Calculated properties

[the RPA on the bulk modulus (on r²SCAN's orbitals)] S4 Si1 Sr2 (P21/m): RPA bulk modulus = 41.4 GPa
[r²SCAN] Ag1 Cd1 Na1 Se2 (P3m1): elastic shear modulus = 13 GPa, E = 34 GPa
[r²SCAN] Cu1 Gd2 Rb1 Te4 (1 3 0) (Cmcm): ionization energy = 4.48 eV
[r²SCAN] O6 Sc3 Ti1 (21-31) (R-3) (remark: may be polar): surface formation energy = 1.37 J m⁻²